Computed values

antiferrodistortive strontium titanate, H substitutional on Ti, 1 in 8 / PBEsol+SOC (remark: doubtful: the moment doesn't fit the electron count, so bands are partly filled on this k-mesh) / total magnetization of the cell: 1.659 Bohr magnetons / largest local magnetic moment (spin contribution): 0.224 Bohr magnetons / maximum absolute local orbital moment: 0.002 Bohr magnetons
F8 Sr1 Y2 (space group #123), neutral native F interstitial, 33-atom cell / PBEsol / total magnetization of the cell: 0.928 Bohr magnetons / largest local magnetic moment (spin contribution): 0.489 Bohr magnetons
K2 N6 Ni1 O12 Sr1 (space group #202), neutral missing N atom, 44-atom cell / PBEsol / total magnetization of the cell: 5.001 Bohr magnetons / largest local magnetic moment (spin contribution): 1.335 Bohr magnetons
KNa2P (space group Pmmn), neutral P interstitial, 32-atom cell / r²SCAN+rVV10 / total magnetization of the cell: 1 Bohr magnetons / largest local magnetic moment (spin contribution): 0.202 Bohr magnetons